compound	symmetry	case	functional	remark	result
SiMe3(NMe2) adsorbed on bare TiN(100)	-	intact molecule, surface coverage 0.86 nm^-2	vdW-DF2	the same calculation in r2SCAN+rVV10 missed its lab check	adsorption energy (negative if bound) -0.77 eV
copper	#225	S_Cu at the (111) CTB	r2SCAN meta-GGA	this method missed its lab check	Δγ per 1% of sites (dilute random solution estimate) -5.9 mJ/m²
3C-silicon carbide	-	defect pair of an interstitial hydrogen atom and a silicon vacancy defect (H$_{i}$–v$_{Si}$), S = 3/2 defect in 3C, Q = 0, ~C_3v	r²SCAN on HSE06 geometries	such values missed their lab check; a state with opposed spins is lower; not HSE06's ground state; not corrected for spin contamination	axial ZFS D$_{SS}$ from the spin-spin interaction alone 1364 MHz; magnitude of the transverse zero-field splitting from dipolar spin-spin coupling alone 0.00 MHz
amorphous Ta2O5	-	reaction Ta-O + HF → Ta-F + H-O of one molecule with one Ta-O bond, at one 1.84 Å bond picked as typical, with the attacked Ta bonded to 6 O, and the leaving O to 2 Ta at an angle of 145° to the bond	transition-state theory on r²SCAN+rVV10	not checked against measurements; a learned potential made the glass; other bonds change too; may be several orders of magnitude too high; the search is unsure in glasses with a metal; the attacked bond doesn't fully break; a higher saddle may lie on the way; no tunnelling or back reaction	log10 of the first-order rate constant in s⁻¹ at 25 °C for a molecule adjacent to the bond -11.8; log10(r/s⁻¹) for the per-bond rate r at 25 °C and an equilibrium gas pressure of 1 bar -17.0
amorphous HfO2 with 6.7 OH per nm²	-	(cyclopentadienyl)tris(dimethylamido)hafnium adsorbed on a full inhibitor layer of pivalic acid (bound by tBuCOOH + OH* → C5H9O2* + H2O; 3.3 per nm²), 1.19 nm² cell	transition-state theory on HSE06-D3(BJ)//r²SCAN+rVV10	not checked against measurements; one patch of a glass that a learned potential made; with estimated vibrations	log10 k$_{des}$ (k$_{des}$ in s⁻¹) for desorption of the intact molecule at 150 °C 12.2
rock salt-type Zn$_{0.67}$Mg$_{0.33}$O:Sr (8.33% of cations)	-	cell and ions relaxed to zero stress, single Zn$_{28}$Mg$_{16}$Sr$_4$O$_{48}$ SQS cell	r²SCAN+rVV10	-	cell volume normalised by the number of cation sites 20.24 Å3
zinc-blende GeSi	#216	substitutional sodium on the germanium site (NaGe)	r²SCAN with HSE06 band edges	not converged with the cell's size	no-phonon line energy for hole trapping by the defect in charge state -2 0.78 eV
gas-phase dissociation Si(OH)(OtBu) → Si(OtBu) + OH	-	-	ωB97M-V//ωB97X-D3(BJ)	not checked against measurements	D_0 5.37 eV
RuCp2 adsorbed on Ru(0001) precovered with 7.5 NH per nm²	-	surface cell area 1.59 nm²	RPBE//rev-vdW-DF2	the same calculation in rev-vdW-DF2 missed its lab check on clean surfaces	adsorption energy E$_{ads}$ (negative = bound) 0.29 eV
amorphous InGaZnO$_4$ with a low mass density of 5.53 g cm⁻³	-	O atom (bonded to 1 In and 3 Zn; 3.54 Å from the defect) at an O vacancy (charge +2; the missing O was bonded to 1 Ga and 2 Zn; nearest metals Zn at 2.2 Å, Ga at 2.3 Å, Zn at 2.5 Å, Zn at 3.1 Å and Ga at 3.7 Å)	HSE06 on r²SCAN geometries	such values missed their lab check; a learned potential made the glass	¹⁷O C_Q 2.84 MHz
borophosphosilicate glass (BPSG) with 3 B and 2 P atoms per 14 Si atoms (Si$_{28}$B$_6$P$_4$O$_{75}$ cell)	-	reaction B-O + H2O → B-OH + H-O of one molecule with one B-O bond, at one 1.38 Å bond picked as typical, with the attacked B bonded to 3 O, and the leaving O to 1 B and 1 P at an angle of 142° to the bond, before the molecule comes	r²SCAN+rVV10	the glass is a bond-switching model	Bader charge on the attacked B atom 2.43 e; q$_{Bader}$(leaving O) -1.59 e
CH3C(C)CH3 adsorbed on W(110)	-	-	rev-vdW-DF2	-	q$_{ads}$ (Bader) -0.99 e; Δφ on adsorption at 1.14 nm² per adsorbate -0.45 eV; maximum harmonic vibrational wavenumber of the adsorbate 3006 1/cm
α-quartz SiO2	P3221	As on O's site, in its lowest form at each charge	HSE06 hybrid DFT	the supercell may bias an open shell's anisotropy; not checked against measurements	thermodynamic transition level ε(0/-1) relative to the valence band maximum at a hydrostatic volumetric strain of -1.5% 5.133 eV; thermodynamic transition level ε(0/-1) relative to the valence band maximum at a hydrostatic volumetric strain of +1.5% 5.090 eV; (0/-1) charge transition level above the VBM at -2% biaxial strain in the (001) plane 5.169 eV; (0/-1) charge transition level above the VBM at +2% biaxial strain in the (001) plane 5.011 eV; CTL (0/-1) from the valence band edge at -1% strain, [100] uniaxial loading, most favourable orientation 5.137 eV; CTL (0/-1) from the valence band edge at +1% strain, [100] uniaxial loading, most favourable orientation 5.098 eV
dissociative ionization of gaseous TeO$_2$Br$_2$ into TeOBr$_2$ + O⁺ + 2 e⁻ by electron impact	-	-	r²SCAN-D4//ωB97X-D3(BJ)	not checked against measurements	E$_{th}$ (thermochemical, 0 K) 15.85 eV
CaZn2Al2	I4/mmm	(001) top surface, current in that plane and perpendicular to [100], single crystal with fully diffuse surfaces	r²SCAN + a Boltzmann size-effect model	not checked against measurements; its bulk resistivity comes from a calculation that missed its lab check	line resistivity at 295 K (5 nm CD, aspect ratio 1) 28.7 μΩ-cm; line resistivity at 295 K (10 nm CD, aspect ratio 1) 18.2 μΩ-cm; line resistivity at 295 K (20 nm CD, aspect ratio 1) 12.8 μΩ-cm
amorphous In-Ga-Zn oxide (In:Ga:Zn = 5:1:6)	-	O atom (bonded to 1 In and 3 Zn; 3.13 Å from the defect) at an O vacancy (charge 0; the missing O was bonded to 1 In, 1 Ga and 1 Zn; nearest metals Zn at 1.5 Å, Ga at 1.7 Å, In at 2.7 Å, Zn at 3.2 Å and Zn at 3.4 Å)	r2SCAN meta-GGA	not checked against measurements; a learned potential made the glass; it may ionize in a larger cell; with the core hole its sign may differ	initial-state ΔBE(O 1s) vs. the O mean in the defect-free film 0.19 eV; O 1s binding energy shift without final-state effects, relative to the same atom in the absence of the defect -0.03 eV
dissociative electron attachment to gas-phase CoO(OH) producing CoO⁻ and OH	-	-	B2GP-PLYP-D3(BJ)//ωB97X-D3(BJ)	not checked against measurements; a ground state's spin is unsure	E$_{th}$ (thermochemical, 0 K) 2.62 eV
gaseous [CdI2]2	-	-	PBE0-D3(BJ)	-	closest Cd-I separation between the central atom and its ligands 2.608 Å; longest Cd–I distance from central atom to ligand 2.799 Å; IAO atomic charge at the Cd centre 1.20 e; central-atom Cd charge from Bader charge analysis 0.81 e; internuclear distance between the central atoms 3.717 Å
arsenic–lanthanum neutral-atom pair in isolation	-	state: lowest found, energy reference: free atoms	scalar-relativistic r²SCAN	not checked against measurements; r2SCAN's free La atom has a configuration that isn't the lowest in CCSD(T)	E$_{int}$ at R = 1.8 Å 5.586 eV; E$_{int}$ at R = 2 Å -0.239 eV; E$_{int}$ at R = 2.2 Å -2.782 eV
rutile TiO$_2$ supercell (8 formula units) containing 1 oxygen vacancy and 2 Y substituting for Ti	-	fully strained (110) epilayer on IrO$_2$, lowest-energy configuration sampled, SG P1, axes as in ideal rutile, a ≤ b	DFT-LDA	not checked against measurements; the rutile cell is partly reconstructed; for one orientation of the dopants	unit-cell edge length a 4.334 Å; b-axis lattice constant 4.823 Å; c lattice parameter 3.145 Å; formula unit volume V$_{fu}$ 32.47 Å3; maximum angular distortion of the unit cell from 90° 9.0 degrees
amorphous ternary oxide containing gallium and zinc in a mole ratio of 1 to 2	-	Ga atom (neighbours O at 1.82, 1.84, 1.88 and 1.88 Å; nearest metal Ga at 2.83 Å; 4.14 Å from the defect) at an O vacancy (charge +1; the missing O was bonded to 1 Ga and 2 Zn; nearest metals Ga at 1.8 Å, Zn at 2.1 Å, Zn at 2.3 Å, Zn at 3.2 Å and Ga at 3.4 Å)	HSE06 on r²SCAN geometries	not checked against measurements; a learned potential made the glass; it may ionize in a larger cell; this method's Ga and In couplings were 30 to 70% too small in two measured radicals; the isotropic part lacks core polarization; this form is never the stable one in HSE06	A$_{iso}$(⁶⁹Ga) 92.0 MHz; smallest-magnitude principal value of the ⁶⁹Ga hyperfine tensor 89.0 MHz; intermediate-magnitude ⁶⁹Ga A-tensor principal component 90.0 MHz; ⁶⁹Ga hyperfine coupling A$_{zz}$ (largest-magnitude principal value) 97.0 MHz
Mo(110), with half a layer of O in threefold hollows (2×1)	-	etch step *Mo + *OH + HF(g) → *Mo-F + H2O(g) (HF turning OH into H2O; once the site has reacted with 1 HF), 1.12 nm² surface cell	transition-state theory on r²SCAN+rVV10	not checked against measurements; a lower path may exist; the products lie above the transition state	log10 of the gas-surface reaction rate per open site in s⁻¹ at 1 Torr and 250 °C, gas phase as the initial state 4.6; log10 of the gas-surface reaction rate per open site in s⁻¹ at 1 Torr and 600 °C, gas phase as the initial state 3.6; lg(k/s⁻¹) at 25 °C, reactant already adsorbed 7.5; lg(k/s⁻¹) at 250 °C, reactant already adsorbed 9.6; lg(k/s⁻¹) at 600 °C, reactant already adsorbed 10.7
TiCl$_4$ adsorbate on a clean GaP(110) substrate	-	intact molecule, surface coverage 0.80 nm^-2	r²SCAN+rVV10	this method missed its lab check	adsorption energy (negative if bound) -1.12 eV
e + CFClI$_2$ → F + CClI$_2$+ + 2e (dissociative ionization, gas phase)	-	-	r²SCAN-D4//ωB97X-D3(BJ)	-	E$_{th}$ (thermochemical, 0 K) 11.79 eV